First-principles data

Crystal	Symmetry	Theory	Mean electron effective mass [electron masses]
AlCa2GaO5	Ima2	DFT-r2SCAN	0.47
Lu3Ni5O12	Ia-3d	r2SCAN+U	7.20
Bi2OSe2	P4/nmm	HSE06 + spin-orbit coupling	0.13
KAlMo2O8	P-3m1	DFT-r2SCAN	6.50
C13H8ClNO4	Cc	r2SCAN+rVV10	7.20
F2La2SSe	P4mm	DFT-r2SCAN	0.49
Ba2GeSb2	P21/c	r2SCAN+rVV10	0.51
NNb2O5Y	P1	DFT-r2SCAN	6.30
B3BaLiS6	Cc	DFT-r2SCAN	2.40
AgAlTe2	I-42d	r2SCAN+rVV10	0.15
Sm(NO3)3·6H2O	P-1	r2SCAN+rVV10	22.00
BaHHgSb	P3m1	r2SCAN+rVV10	0.05
AgF7Y2	R-3m	DFT-r2SCAN	0.87
InP2RbSe7	C2	r2SCAN+rVV10	0.94
BiIn2O8Ta	Cmmm	DFT-r2SCAN	0.32
BiCa2Cs2Sb	P4mm	r2SCAN+rVV10	0.23